According to r2SCAN+rVV10, a nanosheet of Zr$_{2}$TiPdTe$_{8}$ (space group Pm, no. 6) (1-layer-thick film) has a density of states within about 0.2 eV of the Fermi energy of 0.283 states/eV per atom. According to optB88-vdW, W3SiGe5 (space group C2) has a calculated energy band gap of 0.00 eV. At the DFT (r2SCAN) level, TaRhNi$_{2}$ (space group P4/mmm, no. 123) shows a bulk modulus B$_{0}$ of 255 GPa. At the PET-OMat-S (machine-learned potential) level, the (001) facet of TiTaSb (space group I4/mmm, no. 139) (14.3 Å thick film) shows a surface energy γ of 0.58 J/m^2.